DFT results

- Ca4S3(10-11) slab in R-3m, 6.8 Å film: N12 (remark: doubtful: it includes the strain energy of another functional's geometry) surface formation energy 0.93 J/m^2
- FeMnS2 in P-4m2: TM (remark: doubtful) total magnetic moment per atom 0.25 μ_B/atom
- Fe2Si3 in P-3m1, neutral Si-on-Fe antisite, 30-atom cell, Si-rich: rev-vdW-DF2 (remark: doubtful: it includes the strain energy of another functional's geometry) formation energy E_f 0.83 eV
- Mo4W3 in I4/mmm, neutral W-site vacancy (next to 8 Mo), 35-atom cell: PBEsol density of electronic states g(E) within roughly 0.4 eV on either side of the Fermi level 0.575 states/eV per atom
- C6Ge3Si5 in Cm, neutral Si-site vacancy (site 4 of 5), 42-atom cell: r2SCAN (remark: doubtful: the result may have an error that comes from the set-up or the analysis) mean outward NN displacement Δr around the defect 0.366 Å
- RaS2Sr in R-3m, P substituting for S, 1 in 14: HSE06 (remark: doubtful) calculated largest spacing between adjacent energy levels near the Fermi level 1.201 eV
- SrCa3Hf4Sb8 in R-3m: LDA (remark: doubtful: it includes the strain energy of another functional's geometry) ΔH_mix relative to CaHfSb2 (R-3m) and SrHfSb2 (R-3m) 4.678 meV/atom
- Al4Ca2Pd3Pt in P-4m2, neutral C interstitial, 30-atom cell: r2SCAN density of electronic states g(E) within roughly 0.4 eV on either side of the Fermi level 0.417 states/eV per atom